CdSb2TiS6 [R3] | DFT (r2SCAN) (remark: doubtful: it includes the strain energy of another functional's geometry) | formation energy per atom: -0.70 eV/atom